{"formula": "YRh3B2", "sg": "P6/mmm", "case": "Cl substituting for B, 1 in 12", "xc": "DFT-r2SCAN", "near-Fermi-level density of states (DOS, window half-width ≈ 0.4 eV) [states/eV per atom]": 0.351}
{"formula": "orthorhombic Cu₃AsS₄", "xc": "HISS", "near-Fermi-level density of states (DOS, window half-width ≈ 0.4 eV) [states/eV per atom]": 0.000}
{"formula": "La₆In₂CO", "sg": "Fm-3m, cubic", "case": "Zn at the In position, on 1 of 8 sublattice sites", "xc": "HSE12", "near-Fermi-level density of states (DOS, window half-width ≈ 0.4 eV) [states/eV per atom]": 0.399}
{"formula": "β-elemental tin", "xc": "MS2", "near-Fermi-level density of states (DOS, window half-width ≈ 0.4 eV) [states/eV per atom]": 0.483}